Simulation summary

We ran mBEEF on TiMoAlN (space group P63mc) and found that its average DOS within approximately ±0.4 eV of the Fermi level is 0.576 states/eV per atom.